Q: What does PET-MAD give for the (100) surface plane of Al$_2$ThSi$_2$ (space group P4/mmm)?
A: The MLIP energy of adjacent coadsorbed H$_2$ fragments (MLIP-relaxed structures) is -0.84 eV.

Task: estimate the PET-MAD result for the (0001) surface plane of InTi$_2$N (space group P6$_3$/mmc).
Answer: MLIP energy of adjacent coadsorbed H$_2$ fragments (MLIP-relaxed structures) -3.00 eV